{"compound": "Au₂CdSnSe₄", "space_group": "I4̄2m", "method": "SevenNet-l3i5 (machine-learned potential)", "remark": "without LO-TO splitting", "highest phonon wavenumber at q = 0 (without LO–TO splitting) [cm-1]": 171}
{"compound": "TcAgF₆", "space_group": "R3̄", "method": "WC", "remark": "without LO-TO splitting", "highest phonon wavenumber at q = 0 (without LO–TO splitting) [cm-1]": 623}
{"compound": "Cd₃Zn₂Se₂Te₃", "space_group": "Imm2", "system": "-1% equibiaxial strain in (010)", "method": "PET-OMat-S (machine-learned potential)", "remark": "without LO-TO splitting", "highest phonon wavenumber at q = 0 (without LO–TO splitting) [cm-1]": 190}
{"compound": "Al₄BSb₅", "space_group": "Imm2", "method": "PBEsol", "remark": "without LO-TO splitting", "highest phonon wavenumber at q = 0 (without LO–TO splitting) [cm-1]": 528}
{"compound": "YPd", "space_group": "Cmcm", "system": "same cell size and shape as YNi", "method": "r2SCAN", "remark": "without LO-TO splitting", "highest phonon wavenumber at q = 0 (without LO–TO splitting) [cm-1]": 204}
{"compound": "Ta₃Sb₂", "space_group": "R3̄m", "method": "HSE06", "remark": "without LO-TO splitting", "highest phonon wavenumber at q = 0 (without LO–TO splitting) [cm-1]": 212}
{"compound": "Ni₅Al₃", "space_group": "Cmmm", "system": "+1% equibiaxial strain in (010)", "method": "r2SCAN", "remark": "without LO-TO splitting", "highest phonon wavenumber at q = 0 (without LO–TO splitting) [cm-1]": 398}
{"compound": "Ba2As2O7", "space_group": "Imma", "method": "SevenNet-l3i5 (machine-learned potential)", "remark": "without LO-TO splitting", "highest phonon wavenumber at q = 0 (without LO–TO splitting) [cm-1]": 734}